[r²SCAN] cubic Ti-W compound TiW3 (space group Fm-3m), neutral tungsten vacancy, 8c position, (x, y, z) = (0.25, 0.25, 0.25), tungsten-rich environment: E_form = 3.4 eV